Calculated properties

Task: estimate the r²SCAN result for RuVNb (P4/nmm, no. 129).
Answer: bulk modulus B_0 225 GPa

Q: What does r²SCAN give for YSc9Zr2 (P4/mmm)?
A: The bulk modulus B_0 is 56 GPa.

Q: What does r²SCAN give for NiLa5Ge2 (Pbam, no. 55)?
A: The bulk modulus B_0 is 53 GPa.

Task: estimate the r²SCAN result for Y8SiSe4S3 (R-3m, no. 166).
Answer: bulk modulus B_0 84 GPa

Q: What does r²SCAN give for Mn2SrGe2 (I4/mmm, no. 139)?
A: The bulk modulus B_0 is 63 GPa.

Task: estimate the r2SCAN+rVV10 result for La8P4S3 (C2/m, no. 12).
Answer: bulk modulus B_0 73 GPa

Task: estimate the r²SCAN result for AlZnCa (Pnma, no. 62).
Answer: bulk modulus B_0 53 GPa

Task: estimate the r²SCAN result for Al8Co4Mg (I4/mmm, no. 139).
Answer: bulk modulus B_0 133 GPa

Task: estimate the r²SCAN result for PdCo8Hf3 (R3m, no. 160).
Answer: bulk modulus B_0 181 GPa

Q: What does r²SCAN give for FeTi6Te2 (P-62m, no. 189)?
A: The bulk modulus B_0 is 119 GPa.

Q: What does r²SCAN give for Ni16Ta6Si7 (Fm-3m, no. 225)?
A: The bulk modulus B_0 is 249 GPa.

Q: What does r²SCAN give for Nb3N (Pnma, no. 62)?
A: The bulk modulus B_0 is 207 GPa.